Simulation summary

compound & space group & case & method & remark & result \\
\hline
orthorhombic Ca-Co-Ga compound CaCo$_{2}$Ga$_{3}$ & Cmcm & $\mathrm{Ge_{Ga}}$ (9-fold site), 1/12 substitution & SG4 & doubtful: it includes the strain energy of another functional's geometry & substitutional energy -0.10 eV \\
cubic Cs$_{2}$LiFeCl$_{6}$ (cesium lithium iron chloride) & Fm$\bar{3}$m & - & MS-PBEl & not the ground state & maximum atom-resolved spin moment 4.011 Bohr magnetons \\
monoclinic La$_{5}$YSb$_{6}$ (lanthanum yttrium antimonide) & C2/m & $\mathrm{Sb_{i}}$[0], 36-atom simulation cell, with respect to the elemental phases & r²SCAN+SOC & doubtful: it includes the strain energy of another functional's geometry & ΔE$_{f}$ 2.65 eV \\
monoclinic Ni$_{3}$Se$_{4}$O$_{10}$Cl$_{2}$ & C2/m & $\mathrm{Ga_{Se}}$, 1/8 substitution & r²SCAN & not the ground state & unit-cell parameter a 7.453 angstrom; length of lattice vector b 13.79 angstrom; cell length c 5.606 angstrom; mean dopant-site bond length (CN = 3) 1.796 angstrom; per-atom volume change ΔV/V$_{0}$ -0.060 % \\
rhombohedral ScZrN$_{2}$ (scandium zirconium nitride) & R$\bar{3}$m & - & LDA & - & density of electronic states g(E) within roughly 0.4 eV on either side of the Fermi level 0.234 states/eV per atom \\
hexagonal Y$_{5}$Ge$_{3}$ (yttrium germanide) & P6$_{3}$/mcm & $\mathrm{Cd_{Ge}}$, 1/12 substitution & r²SCAN & - & unit-cell parameter a 8.522 angstrom; cell length c 6.486 angstrom; mean dopant-site bond length (CN = 11) 3.268 angstrom; per-atom volume change ΔV/V$_{0}$ 1.345 % \\
cubic Cr-Ni compound Cr$_{3}$Ni & Pm$\bar{3}$n & $\mathrm{Au_{Ni}}$, 1/8 substitution & PET-OMat-S (machine-learned potential) & - & substitutional energy 1.16 eV \\
hexagonal Ti$_{2}$W$_{2}$AlC$_{3}$ (titanium tungsten aluminum carbide) & P$\bar{6}$m2 & - & r²SCAN+rVV10 & - & density of electronic states g(E) within roughly 0.4 eV on either side of the Fermi level 0.492 states/eV per atom \\
monoclinic ScInAl$_{2}$N$_{4}$ (scandium indium aluminum nitride) & C2/m & - & PET-OMat-S (machine-learned potential) & - & formation enthalpy -0.95 eV atom⁻¹ \\
cubic AuCuSi (gold copper silicide) & F$\bar{4}$3m & (110) face, thickness t = 4.0 Å & HSE06 & - & work function 4.66 eV \\
tetragonal Co-Cu-Al compound CoCu$_{2}$Al$_{2}$ & I4mm & - & PBEsol & - & formation enthalpy -0.23 eV atom⁻¹ \\
Au2SnBi & Pmmn & (001) surface, 7.8 Å film & r²SCAN & - & surface formation energy 0.39 J/m2 \\